According to RPBE on rescaled r2SCAN geometries, an extra H atom in amorphous Cu60Zr40 (mean over cells, most stable site half filled in equilibrium with ideal H2 gas) (remark: the same calculation in r2SCAN missed its lab check on diffusion barriers; a learned potential made the glass) has a log10 of the gas pressure in bar (25 °C) of -15.0, a log10 of the gas pressure in bar (100 °C) of -10.6 and a log10 of the gas pressure in bar (400 °C) of -2.7.

At the r2SCAN level, an extra F atom in amorphous WSi2 (mean over cells, most stable site half filled in equilibrium with ideal F2 gas) (remark: not checked against measurements; a cell of the glass isn't fully settled; a most stable site has a host atom moved to another place, and a lower one may have been missed; a learned potential made the glass) shows a log10 of the gas pressure in bar (25 °C) of -86.8, a log10 of the gas pressure in bar (100 °C) of -67.6 and a log10 of the gas pressure in bar (400 °C) of -33.8.

According to RPBE on rescaled r2SCAN geometries, an extra O atom in amorphous TaB2 (mean over cells, most stable site half filled in equilibrium with ideal triplet O2 gas) (remark: not checked against measurements; a most stable site has a host atom moved to another place, and a lower one may have been missed; a learned potential made the glass) has a log10 of the gas pressure in bar (25 °C) of -52.8, a log10 of the gas pressure in bar (100 °C) of -40.2 and a log10 of the gas pressure in bar (400 °C) of -17.9.

According to RPBE on rescaled r2SCAN geometries, an additional F atom in a-Ti35Si22N43 (mean over cells, most stable site half filled in equilibrium with ideal F2 gas) (remark: not checked against measurements; the glass itself settled at a site, which makes this unsure; a site's energy may be too low, if the glass itself settled; a most stable site has a host atom moved to another place, and a lower one may have been missed; a learned potential made the glass) has a log10 of the gas pressure in bar (25 °C) of -118.7 and a log10 of the gas pressure in bar (100 °C) of -93.1.

At the r2SCAN level, an additional S atom in a-Ru50Ta50 (mean over cells, most stable site half filled in equilibrium with ideal triplet S2 gas) (remark: not checked against measurements; a learned potential made the glass) shows a log10 of the gas pressure in bar (25 °C) of -53.8, a log10 of the gas pressure in bar (100 °C) of -41.0 and a log10 of the gas pressure in bar (400 °C) of -18.3.